{"compound": "Ti4MnSe8", "space_group": "#216", "method": "DFT (PBEsol)", "calculated band gap [eV]": 0.00}
{"compound": "Au4Cu", "space_group": "#139", "method": "r2SCAN meta-GGA", "lattice constant a [Å]": 2.874, "lattice constant c [Å]": 19.78}
{"compound": "Sr3BeN2O", "space_group": "#123", "system": "(110) face, 7.9 Å film", "method": "HSE06 hybrid DFT", "calculated smallest direct gap [eV]": 1.764}
{"compound": "Nb2TiSe6", "system": "As at the Se position (next to 1 Nb and 2 Ti) in a sheet, 1 in 18", "method": "HSE06 hybrid DFT", "remark": "doubtful", "work function [eV]": 5.07}
{"compound": "Cr2AgS4", "space_group": "#141", "method": "AM05", "density of states within about 0.4 eV of the Fermi level [states/eV per atom]": 0.453, "spin polarisation near the Fermi level [%]": 79.87, "largest spin moment on one atom [μB]": 2.723}
{"compound": "LuPtSn", "space_group": "#189", "system": "(10-10) face, 12.8 Å film", "method": "HISS", "remark": "doubtful: it includes the strain energy of another functional's geometry", "surface energy [J/m2]": 1.51}
{"compound": "V15Ru", "space_group": "#221", "system": "neutral B interstitial, 32-atom cell, Ru-rich", "method": "r2SCAN meta-GGA", "formation energy [eV]": 0.49}
{"compound": "GdYCuO4", "space_group": "Cmcm", "method": "MACE-MPA-0 (machine-learned potential)", "formation energy [eV/atom]": -2.80}
{"compound": "RbCdIrCl6", "space_group": "#149", "system": "(11-20) face, 13.0 Å film", "method": "TASK", "ionization energy [eV]": 6.50}
{"compound": "Ni2Cu3Al3", "space_group": "#189", "system": "neutral C interstitial, 24-atom cell", "method": "DFT (PBEsol)", "density of states within about 0.4 eV of the Fermi level [states/eV per atom]": 0.360}
{"compound": "GdB2", "system": "(11-20)-oriented film, about 8 Å thick, with Sc for the outermost Gd", "method": "HSE06 hybrid DFT", "density of states within about 0.2 eV of the Fermi level [states/eV per atom]": 0.247, "spin polarisation near the Fermi level [%]": -34.99, "largest spin moment on one atom [μB]": 7.110}
{"compound": "ScAsSe", "space_group": "#62", "system": "(001) face, 13.6 Å film", "method": "HISS", "remark": "doubtful: it includes the strain energy of another functional's geometry", "surface energy [J/m2]": 0.66}